{"compound": "the gas-phase ion-pair formation e⁻ + MoCp(OMe) → MoCp⁺ + OCH3⁻ + e⁻", "method": "ωB97M-V//ωB97X-D3(BJ)", "remark": "not checked against measurements", "thermochemical threshold energy at 0 K [eV]": 9.13}
{"compound": "the gas-phase dissociative ionization e⁻ + CHF2CF2 → C2HF3 + F⁺ + 2 e⁻", "system": "parent molecule: 1,1,2,2-tetrafluoroethyl radical", "method": "CCSD(T)//ωB97X-D3(BJ)", "remark": "not checked against measurements", "thermochemical threshold energy at 0 K [eV]": 19.82}